{"formula": "Si: silicon with 1 C and 2 Si added, in charge state +2, structure b366ac", "xc": "PBEsol", "energy from the start [eV]": -2.43}